Computed values

| formula | symmetry | functional | remark | top zone-centre optical mode [cm⁻¹] |
|---|---|---|---|---|
| TlSe-type thallium indium ditelluride | - | r²SCAN | without LO-TO splitting | 186 |
| Ba2CuO2Cl | R-3m | HSE | without LO-TO splitting | 635 |